First-principles data

Formula; Space group; System; Theory; Remark; Surface energy γ [J/m²]
Ti2Pb4Sb2O13(0 1 1) surface; P1; -; r2SCAN+rVV10; may be polar; 1.22
chalcopyrite ZnGeSb2(1 0 3) surface; -; -; DFT (r2SCAN); -; 0.65
Pd3Ti2(0 0 1) surface; Cmcm; -; DFT (r2SCAN); -; 1.68
Nb3N2(01-15) surface; R-3c; -; DFT (r2SCAN); -; 2.64
ZnTcHf2(1 1 1) surface; Fm-3m; -; DFT (r2SCAN); -; 2.07
SZO(1 0 0) surface; Pnma; -; DFT (r2SCAN); -; 1.33
Ac2Ca5(1 0 5) surface; I4/mmm; -; DFT (r2SCAN); -; 0.57
dicobalt boride(3 3 2) surface; I4/mcm; -; DFT (r2SCAN); -; 2.77
ilmenite NiTiO3; R-3; (01-15) surface; DFT (r2SCAN); -; 1.22
B2 AlY(1 1 1) surface; -; -; DFT (r2SCAN); -; 1.28
Ni3Ti7(11-21) surface; P63mc; no spin; DFT (r2SCAN); -; 2.13
Ho3CuGeS7; P63; (20-21) surface; DFT (r2SCAN); -; 0.76